formula	symmetry	system	functional	remark	result	experimental value
Co3Si	I4/mmm, no. 139	(100) surface, 5.3 Å film	HSE06	-	net moment 1.24 μB/atom	-
ordered Cd0.2Zn0.8S0.8Se0.2	I-4m2, no. 119	(100) surface, 3.9 Å film	PBEsol	-	ionization energy 5.85 eV	-
Zr3SiN	Cmcm	-	r2SCAN	-	density of states within about 0.4 eV of the Fermi level 0.448 states/eV per atom	-
MgScHf	-	(100) film, about 8 Å thick, with Zn for the outermost Mg	LDA	-	calculated band gap 0.00 eV	-
Sr2NiCu	P63/mmc	(10-10) surface, 7.2 Å film	PBEsol	-	surface energy 0.85 J/m2	-
ZrTiTe4	P2/m	Na substituting for Ti, 1 in 4	LDA	-	density of states within about 0.4 eV of the Fermi level 0.439 states/eV per atom	-
Pd2P	Fm-3m, no. 225	(110) surface, 10.0 Å film	PBEsol	-	density of states within about 0.2 eV of the Fermi level 0.677 states/eV per atom	-
ZrTi2SiO8	Cmmm	neutral O vacancy (next to 1 Si and 2 Ti), 48-atom cell	r2SCAN	-	net spin moment of the cell 0.000 μB	-
MgRuRhSi	F-43m, no. 216	(110) surface, 12.6 Å film	AM05	-	work function 4.08 eV	-
Ti2AlN	P63/mmc	(10-10) surface, 10.3 Å film	HSE06	-	calculated band gap 0.00 eV	bulk Ti2AlN (MAX phase, P63/mmc): band gap 0 eV (a metal, no gap)
SrLa4Pt4	-	(100)-oriented slab, about 10 Å thick (on the ordered crystal's own axes)	PBEsol	-	lattice constant a 5.855 Å; lattice constant b 9.526 Å; mean distance to the nearest neighbour 2.845 Å; height between the outermost atoms 8.179 Å	-
BaLaCuO4	I4mm, no. 107	Zn-on-Cu substitution (Zn_Cu), 1 in 5	PBEsol	-	substitution energy -1.05 eV	-
MgYGaS4	Imma, no. 74	-	vdW-DF2	-	onset of strong absorption (10 per μm) 2.780 eV; reflectance at 589 nm 23.64 %; refractive index at 589 nm 2.889; extinction coefficient at 589 nm 0.096; refractive index at 193 nm 2.436; extinction coefficient at 193 nm 1.760	-
Fe4Rh5Zn	P4/mmm, no. 123	-	PET-OMat-S (machine-learned potential)	-	volume 13.6 Å³/atom	-
Rb2AuCuTe2	-	(100)-oriented slab, about 8 Å thick (on the ordered crystal's own axes), with Cs for the outermost Rb	PBEsol	-	calculated band gap 1.27 eV	-
Sn5GeSe6	C2/m, no. 12	(010) surface, 12.5 Å film	MACE-MPA-0 (machine-learned potential)	-	surface energy 0.15 J/m2	-
Ti2ZrMoC4	R3m, no. 160	Sc-on-Zr substitution (Sc_Zr), 1 in 4	AM05	doubtful: it includes the strain energy of another functional's geometry	substitution energy 0.30 eV	-
Mg9AgIn2	P4/mmm, no. 123	neutral antisite Ag on the In sublattice (Ag_In), 48-atom cell, from the pure elements	PBEsol	-	defect formation energy 0.13 eV	-
VMoO5	Cm, no. 8	(010) surface, 9.3 Å film	HSE06	-	calculated band gap 0.00 eV	bulk VMoO5 (P4/n): optical gap 0.9 eV (direct allowed plot, lower of two edges, photoacoustic spectroscopy)
Ti2NbAl5	I4/mmm	(100) surface, 7.8 Å film	PBEsol	-	surface energy 1.85 J/m2	-
Sc2ZnSnN4	Pm, no. 6	neutral antisite Sn on the Sc sublattice (Sn_Sc) (site 2 of 2), 32-atom cell, from the pure elements	r2SCAN	-	defect formation energy 4.76 eV	-
MgCd3Zn2Te6	Cm, no. 8	-	r2SCAN	-	hole mass (harmonic mean over directions) 0.302 m_e	-
ordered Sn0.5Ge0.5	Cm, no. 8	neutral antisite Ge on the Sn sublattice (Ge_Sn) (next to 3 Ge and 1 Sn), 36-atom cell	PBEsol	-	density of states within about 0.4 eV of the Fermi level 0.113 states/eV per atom	-
Co2P2O7	P2_1/c, no. 14	(010) surface, 14.5 Å film	MS-PBEl	not the ground state; doubtful: it includes the strain energy of another functional's geometry	surface energy 0.41 J/m2	-